Computed values

amorphous SiO2 with 4.1 OH per nm², adsorbed product of the step O-H* + (O)2SiHCl* → (O)3SiH* + HCl (earlier: SiHCl3 binds at O-H and loses Cl as HCl, then the grafted group loses Cl as HCl to another O-H), coverage 0.69 per nm²
functional: r2SCAN on r2SCAN+rVV10 geometries
remark: one small patch, and a learned potential made the glass; the surface is metastable, as it has a lower form; the product may have lower forms
shift of the vacuum level by the adsorbate (relative to the adsorbate-free surface): 0.07 eV

pristine surface of amorphous Al₂O₃, reacted AlMe3 (split into C2H6Al (on Al and O) and CH3 (on Al)), coverage = 0.90/nm2
functional: r2SCAN on r2SCAN+rVV10 geometries
remark: one small patch, and a learned potential made the glass; other products may be lower
shift of the vacuum level by the adsorbate (relative to the adsorbate-free surface): -0.75 eV

monoclinic HfO₂(1̄11) fluorinated to 18.3 F atoms/nm², intact adsorbed EtOH, coverage = 0.76/nm2
functional: r2SCAN on r2SCAN+rVV10 geometries
remark: the surface is metastable, as it has a lower form; a bond of the surface opens
shift of the vacuum level by the adsorbate (relative to the adsorbate-free surface): -0.62 eV

Si(100)-(2×1):Cl with Cl–Si–Si–Cl dimers, reacted H2O2 (split into H2O (with no bond to the surface) and O (on Si)), coverage = 0.85/nm2
functional: r2SCAN on r2SCAN+rVV10 geometries
remark: other products may be lower
shift of the vacuum level by the adsorbate (relative to the adsorbate-free surface): -0.29 eV